With r2SCAN+U, we obtain for PuCm6O12 (R-3, rhombohedral) a sizes of spin moments (with spin-orbit coupling, Pu) of 2.78 μB, a sizes of spin moments (with spin-orbit coupling, Cm) of 6.03 μB and a net spin moment (with spin-orbit coupling) of 42.81 μB per formula unit.
Calculations on Na10EuSn12 (I-43m, cubic) with DFT (r2SCAN) yield a sizes of spin moments (with spin-orbit coupling, Eu) of 6.84 μB.
With r2SCAN+rVV10, we obtain for HgNpSnI6 (P312) a sizes of spin moments (with spin-orbit coupling, Np) of 3.09 μB.
With r2SCAN+rVV10, we obtain for LiCa2PaTe4 (P2/m, monoclinic) a sizes of spin moments (with spin-orbit coupling, Pa) of 1.38 μB.
With DFT (r2SCAN), we obtain for Tl2Mn2ZrSe4 (C2/m, monoclinic) a sizes of spin moments (with spin-orbit coupling, Mn) of 3.90 μB and a sizes of spin moments (with spin-orbit coupling, Zr) of 0.62 μB.
Calculations on SrFe4Am3O12 (Pm, monoclinic) with r2SCAN+U yield a sizes of spin moments (with spin-orbit coupling, Fe) of 3.90 μB and a net spin moment (with spin-orbit coupling) of 16.49 μB per formula unit.
Calculations on YbSn(PO4)2 (C2/c) with DFT (r2SCAN) yield a sizes of spin moments (with spin-orbit coupling, Yb) of 0.10 μB and a net spin moment (with spin-orbit coupling) of 0.08 μB per formula unit.
With DFT (r2SCAN), we obtain for Hf3FeB7 (Cmcm, orthorhombic) a sizes of spin moments (with spin-orbit coupling, Fe) of 1.18 μB.
With r2SCAN+rVV10, we obtain for Cs2UNp2Te6 (C2/m) a sizes of spin moments (with spin-orbit coupling, U) of 2.17 μB, a sizes of spin moments (with spin-orbit coupling, Np) of 3.63 μB and a net spin moment (with spin-orbit coupling) of 9.67 μB per formula unit.
With DFT (r2SCAN), we obtain for ScHfZnIn (P4mm, tetragonal) a sizes of spin moments (with spin-orbit coupling, Sc) of 0.22 μB and a net spin moment (with spin-orbit coupling) of 0.24 μB per formula unit.
With DFT (r2SCAN), we obtain for Ca2CdOsO6 (R3, rhombohedral) a sizes of spin moments (with spin-orbit coupling, Os) of 0.86 μB and a net spin moment (with spin-orbit coupling) of 1.91 μB per formula unit.
With r2SCAN+U, we obtain for ordered scheelite-type bismuth iron molybdate a sizes of spin moments (with spin-orbit coupling, Fe) of 3.84 μB.
Calculations on Sr2NiPtO6 (C2/m, monoclinic) with r2SCAN+U yield a sizes of spin moments (with spin-orbit coupling, Ni) of 1.71 μB, a sizes of spin moments (with spin-orbit coupling, Pt) of 0.52 μB, a sizes of spin moments (with spin-orbit coupling, O) of 0.17 μB and a net spin moment (with spin-orbit coupling) of 3.56 μB per formula unit.
Calculations on PuCdPN (R-3m) with DFT (r2SCAN) yield a sizes of spin moments (with spin-orbit coupling, Pu) of 3.31 μB.
Calculations on Fe2RhPt6 (C2/m, monoclinic) with DFT (r2SCAN) yield a sizes of spin moments (with spin-orbit coupling, Fe) of 3.38 μB, a sizes of spin moments (with spin-orbit coupling, Rh) of 0.60 μB, a sizes of spin moments (with spin-orbit coupling, Pt) of 0.33 μB and a net spin moment (with spin-orbit coupling) of 9.03 μB per formula unit.
With r2SCAN+U, we obtain for AgCoIrO6 (P-31c) a sizes of spin moments (with spin-orbit coupling, Ir) of 0.38 μB.